[r²SCAN] CaCu5 in P6/mmm, r2SCAN structure: average carrier speed at the Fermi level = 8.42 ×10⁵ m/s
[RPBE//rev-vdW-DF2] H-transfer step from adsorbed CH₄ to the Ru(10-15) surface, CH₄* → CH₃* + H*: intrinsic activation energy of the surface step, from the adsorbed reactant = 0.66 eV, apparent activation barrier, referenced to the gas-phase reactant = 0.75 eV
[scalar-relativistic LDA] free pair of neutral zinc and osmium atoms, lowest-lying state found, measured from the free-atom dissociation limit (remark: not checked against measurements; lacks spin-orbit coupling, which matters here): interatomic potential at 1.6 Å = 9.181 eV, interatomic potential at 1.8 Å = 2.708 eV, interatomic potential at 2 Å = 0.011 eV, interatomic potential at 2.2 Å = -0.991 eV, interatomic potential at 2.4 Å = -1.144 eV
[r2SCAN+rVV10] aniline adsorbed on a free monolayer of WS2, associative (non-dissociative) adsorption at 0.72 nm⁻²: shortest non-bonded adsorbate C to surface S distance = 3.38 Å
[RPBE] PdAl in P213, Pd vacancy (remark: the same calculation in r2SCAN missed its lab check on diffusion in compounds): effective defect formation energy in the stoichiometric compound at 300 °C = 1.48 eV
[binary-encounter-Bethe (BEB) theory on Hartree-Fock orbitals with an ωB97M-V threshold] gaseous HfCp(NMe2)2, name: (cyclopentadienyl)bis(dimethylamido)hafnium (remark: not checked against measurements; Hartree-Fock's electronic state may differ from DFT's): peak electron-impact TICS = 31.3 Å², incident electron energy at maximum ionization cross section = 72 eV
[HISS] diamond cubic silicon, Au–Al complex (Au_Si–Al_Si), total magnetic moment 2 μB for q = 0 and 1 μB for q = -1 (remark: the spin is unsure; such barriers missed their lab check, and real ones can be far lower): Marcus activation energy for electron capture by the defect in charge state 0 = 0.41 eV, nonradiative hole capture barrier in the Marcus approximation, charge state -1 before capture = 0.49 eV
[RPBE on rescaled rev-vdW-DF2 geometries] Sn in place of one Pd atom in the top plane of the Pd(111) surface (remark: the same calculation in rev-vdW-DF2 missed its lab check on pure metals): substitution energy E_sub (Sn from solid α-Sn, Pd to solid Pd) = -2.42 eV, energy change on moving the impurity to this site from an equivalent site 4.5 Å below the surface = -0.27 eV
[transition-state theory on r2SCAN+rVV10] pristine (100) surface of TiN, reaction Mo(NMe2)4 → C8H23MoN4* + H* (by C-H scission, on the surface's metal atoms; Mo(NMe2)4 = tetrakis(dimethylamido)molybdenum), 1.16 nm² surface unit cell, gas-phase pressure of 10 Pa (remark: this method missed its lab check on sticking probabilities; assumes that the H is carried off; crowded by its periodic images; other bonds change too; the path was followed in a higher electronic state): log10 of the net rate per site in s⁻¹ at 150 °C, ignoring competing reactions = 4.2, log10 of the net rate per site in s⁻¹ at 250 °C, ignoring competing reactions = 4.1, log10 of the net rate per site in s⁻¹ at 350 °C, ignoring competing reactions = 4.1, log10 of the net rate per site in s⁻¹ at 450 °C, ignoring competing reactions = 4.1
[scalar-relativistic r2SCAN] free pair of neutral magnesium and titanium atoms, energetically most favorable electronic state identified: energy of the next electron configuration found above the lowest at 0.9 Å separation = 0.26 eV, energy of the next electron configuration found above the lowest at 1 Å separation = 0.96 eV, energy of the next electron configuration found above the lowest at 1.1 Å separation = 0.85 eV, energy of the next electron configuration found above the lowest at 1.2 Å separation = 0.57 eV, energy of the next electron configuration found above the lowest at 1.3 Å separation = 0.37 eV, energy of the next electron configuration found above the lowest at 1.4 Å separation = 0.19 eV
[rev-vdW-DF2 on r2SCAN+rVV10 geometries] amorphous silicon oxycarbide with 9% C and no H (modelled as Si42C10O64), reaction Si-O + NH3 → Si-NH2 + H-O of one molecule with one Si-O bond, at one 1.68 Å bond picked for a low transition state and for a low product, with the attacked Si bonded to 3 O and 1 C, and the leaving O to 2 Si at an angle of 125° to the bond (remark: barely checked against measurements; the glass is a bond-switching model; probably about 0.2 eV too low, to judge by coupled cluster on molecules): barrier height ΔE‡ relative to the infinitely separated molecule and glass = -0.20 eV, barrier height from the molecule's lowest-energy configuration adjacent to the bond = 0.61 eV
[scalar-relativistic ωB97M-V] an isolated pair of neutral Y and Pb atoms, lowest electronic state found, head-on collision, by centre-of-mass energy (remark: not checked against measurements; lacks spin-orbit coupling, which matters here): r_min at 1 eV = 2.248 Å, r_min at 3 eV = 2.098 Å, r_min at 10 eV = 1.853 Å, r_min at 30 eV = 1.581 Å, r_min at 100 eV = 1.262 Å